When tetragonal Zr3Ru2In (space group P4/mmm) is calculated with DFT (r2SCAN), the Fermi-level density of states is 0.42 per eV per atom. When tetragonal ordered Mg0.5Zn0.5Pt3 (space group P4/mmm) is calculated with DFT (r2SCAN), the Fermi-level density of states is 0.93 per eV per atom. We ran DFT (r2SCAN) on cubic Fe2TaIn (space group Fm-3m) and found that its Fermi-level density of states is 0.36 per eV per atom. When monoclinic Sr4AuIn (space group C2/c) is calculated with DFT (r2SCAN), the Fermi-level density of states is 0.85 per eV per atom. When FeCuZn4 (space group Cmmm) is calculated with DFT (r2SCAN), the Fermi-level density of states is 0.30 per eV per atom. We ran DFT (r2SCAN) on tetragonal AgPdF4 (space group I4/mcm) and found that its Fermi-level density of states is 0.54 per eV per atom. We ran DFT (r2SCAN) on orthorhombic MgIr5Zn6 (space group Immm) and found that its Fermi-level density of states is 0.28 per eV per atom. When tetragonal ordered Ta0.5Nb2.5W2 (space group P4/mmm) is calculated with DFT (r2SCAN), the Fermi-level density of states is 0.84 per eV per atom. We ran DFT (r2SCAN) on tetragonal Mg5ZnSn (space group P4/mmm) and found that its Fermi-level density of states is 0.33 per eV per atom. When hexagonal ordered Hf0.5Zr0.5Pd2Ga (space group P-6m2) is calculated with DFT (r2SCAN), the Fermi-level density of states is 0.58 per eV per atom. We ran r²SCAN+rVV10 on rhombohedral V2PTe2 (space group R-3m) and found that its Fermi-level density of states is 0.40 per eV per atom. When Sr2TiNbO6 (space group C2/m) is calculated with r²SCAN+U, the Fermi-level density of states is 0.23 per eV per atom. When tetragonal SrMnC (space group P4/nmm) is calculated with r²SCAN+rVV10, the Fermi-level density of states is 0.24 per eV per atom. When Ni2Sn3 (space group P63/mmc) is calculated with DFT (r2SCAN), the Fermi-level density of states is 0.31 per eV per atom. When monoclinic Fe2Ni2Cu (space group C2/m) is calculated with DFT (r2SCAN), the Fermi-level density of states is 0.60 per eV per atom. We ran DFT (r2SCAN) on orthorhombic Mn5Pt6Al (space group Cmmm) and found that its Fermi-level density of states is 0.26 per eV per atom.